Calculated properties

TiNi2Si6 (P-3m1, #164), -1% biaxial strain in the (0001) plane; TASK; density of states N(E) averaged over approximately EF ± 0.2 eV 0.301 states/eV per atom
CrHf2Pd (Fm-3m, #225); LDA; density of states N(E) averaged over approximately EF ± 0.2 eV 0.709 states/eV per atom